First-principles data

Within DFT (r2SCAN), orthorhombic Y₂ThSi₄ in Immm, no. 71 is found to have an average Bader volume per Y atom of 16.6 Å^3, an average Bader volume per Th atom of 23.1 Å^3 and an average Bader volume per Si atom of 22.9 Å^3.